{"compound": "tetragonal Cu2BaO2", "space_group": "I41/amd", "system": "Ti substituting for Ba (Ti_Ba), x_Ti = 25%", "method": "DSH", "calculated widest gap near the Fermi level [eV]": 1.261, "calculated gap between filled and empty levels [eV]": 0.439}
{"compound": "hexagonal Mn2Ge", "space_group": "P63/mmc", "system": "(10-10) slab, 14.2 Å thin film", "method": "PBEsol", "mean distance to the nearest neighbour [Å]": 2.422, "distance between the film's outermost nuclei [Å]": 13.39, "shortest distance between two atoms [Å]": 2.352}
{"compound": "orthorhombic InTeS", "space_group": "Cmcm", "method": "LDA", "volume [Å³ per atom]": 25.3}
{"compound": "TiAl3", "space_group": "I4/mmm", "system": "Sc substituting for Al (site 2 of 5), 4.17% Sc", "method": "LDA", "density of states within about 0.4 eV of the Fermi level [states/eV per atom]": 0.459}
{"compound": "tetragonal BiBaS2F", "space_group": "P4/nmm", "system": "(100) slab, 10.3 Å thin film", "method": "PBEsol", "ionization potential [eV]": 4.53}
{"compound": "tetragonal Pd4Sr2As3", "space_group": "I-4m2", "system": "(100) slab, 8.5 Å thin film", "method": "r²SCAN", "surface energy [J/m²]": 1.09}
{"compound": "trigonal Al3AuPt2Zr3", "space_group": "P31m", "system": "Ni substituting for Pt (Ni_Pt), site fraction 1/6", "method": "mBEEF", "density of states within about 0.4 eV of the Fermi level [states/eV per atom]": 0.514}
{"compound": "tetragonal AgNiCo2", "space_group": "P4mm", "system": "(110) slab, 3.7 Å thin film", "method": "r²SCAN", "density of states within about 0.2 eV of the Fermi level [states/eV per atom]": 0.939, "spin polarisation near the Fermi level [%]": -69.82, "largest spin moment on one atom [μB]": 2.042}
{"compound": "cubic Ru4CeP12", "space_group": "Im-3", "system": "neutral antisite P on the Ru sublattice (P_Ru), 34-atom supercell", "method": "optB88-vdW+SOC", "remark": "doubtful: the moment doesn't fit the electron count, so bands are partly filled on this k-mesh", "net spin moment of the cell [μB]": 2.044, "largest spin moment on one atom [μB]": 0.836, "largest orbital moment on one atom, in size [μB]": 0.416}
{"compound": "tetragonal Co3Fe", "space_group": "P4/nmm", "system": "neutral vacancy on the Fe sublattice (V_Fe), 32-atom supercell", "method": "r²SCAN+rVV10", "density of states within about 0.4 eV of the Fermi level [states/eV per atom]": 0.754, "spin polarisation near the Fermi level [%]": -66.29, "net spin moment of the cell [μB]": 65.64, "largest spin moment on one atom [μB]": 3.011}
{"compound": "orthorhombic TiSiGe", "space_group": "Fdd2", "system": "(010) slab, 10.8 Å thin film", "method": "r²SCAN", "surface energy [J/m²]": 1.84}
{"compound": "orthorhombic Pd12TeSeS2", "space_group": "Imm2", "method": "PBEsol", "density of states within about 0.4 eV of the Fermi level [states/eV per atom]": 0.608}